According to HSE, RuIn3 (space group P4_2/mnm, tetragonal) ((110) biaxial strain, ε_∥ = +3%, ε_⊥ = 0) (remark: doubtful: two programs disagree under PBEsol) has a strain-induced change in total energy of 23.96 meV/atom.
According to PET-OMat-S (machine-learned potential), chalcopyrite cadmium silicon diarsenide (space group I-42d, tetragonal) (ε_biax = -0.75% in the (100) plane) has a strain-induced change in total energy of 0.698 meV/atom and an average in-plane stress (tensile positive) of -0.630 GPa.
At the PET-OMat-S (machine-learned potential) level, Gd2S3-type yttrium sesquioxide (uniaxial [010] strain of -1%) shows a strain-induced change in total energy of 1.185 meV/atom and a tension-positive uniaxial stress of -2.895 GPa.
At the EAM (force field) level, TaNi7 (space group Fm-3m) (+3% uniaxial strain along [110], other dimensions held) shows a strain-induced change in total energy of 9.668 meV/atom and a tension-positive uniaxial stress of 8.394 GPa.
According to r²SCAN+D3(BJ), W2SnS6 (space group P3m1) (-3% biaxial strain in the (0001) plane, other dimensions held) has a strain-induced change in total energy of 33.33 meV/atom and an average in-plane stress (tensile positive) of -9.583 GPa.
At the GFN1-xTB (tight binding) level, Sn8Ge7Si (space group P3m1) (+1.5% biaxial strain in the (11-20) plane, other dimensions held) shows a strain-induced change in total energy of 5.141 meV/atom and an average in-plane stress (tensile positive) of 1.906 GPa.
At the LDA level, SeTe (space group C2/m, monoclinic) (ε_biax = +2% in the (001) plane) (remark: doubtful: it relaxed to a cell whose proportions differ from the given one's by over 8%) shows a strain-induced change in total energy of 4.415 meV/atom and an average in-plane stress (tensile positive) of 1.109 GPa.
At the PET-OMat-S (machine-learned potential) level, Na2SeO4 (disodium selenate) (space group Cmcm, orthorhombic) (under uniaxial strain of +1.5% in the [010] direction, other dimensions fixed) shows a strain-induced change in total energy of 0.722 meV/atom and a tension-positive uniaxial stress of 1.022 GPa.
According to CHGNet 0.3.0+D3(BJ) (machine-learned potential), layered hexagonal MgMoN2 (uniaxial [11-20] strain of +0.5%) has a strain-induced change in total energy of 0.152 meV/atom and a tension-positive uniaxial stress of 1.009 GPa.
According to PET-OMat-S (machine-learned potential), Hf2Ir2Co2InGa (space group P-4m2, tetragonal) (ε_biax = -2% in the (001) plane) has a strain-induced change in total energy of 8.954 meV/atom and an average in-plane stress (tensile positive) of -4.473 GPa.
At the PET-OMat-S (machine-learned potential) level, TaCr8 (space group I4/mmm) (+2.25% shear strain between [100] and [001]) shows a strain-induced change in total energy of 1.752 meV/atom and a tangential stress of 1.999 GPa.
According to PET-OMat-S (machine-learned potential), MgCd3O4 (space group Pmmm, orthorhombic) (ε_biax = -1.5% in the (001) plane) has a strain-induced change in total energy of 3.692 meV/atom and an average in-plane stress (tensile positive) of -3.143 GPa.
At the LDA level, W2TiMoS8 (space group P3m1, trigonal) (ε_biax = +1.6% in the (0001) plane) shows a strain-induced change in total energy of 7.200 meV/atom and an average in-plane stress (tensile positive) of 4.377 GPa.
At the PET-OMat-S+D3(BJ) (machine-learned potential) level, H5NCl2 (space group Imm2) (+3.6% shear strain between [010] and [001]) shows a strain-induced change in total energy of 0.114 meV/atom and a tangential stress of 0.073 GPa.
At the r²SCAN level, Ti3Nb2V2N7 (space group R3m, rhombohedral) (ε_biax = +1.5% in the (0001) plane) (remark: doubtful) shows a strain-induced change in total energy of 6.045 meV/atom.
According to BEEF-vdW, Hf2Zr2Se7Te (space group Pm, monoclinic) (uniaxial [100] strain of +1.5%) has a strain-induced change in total energy of 1.706 meV/atom and a tension-positive uniaxial stress of 1.306 GPa.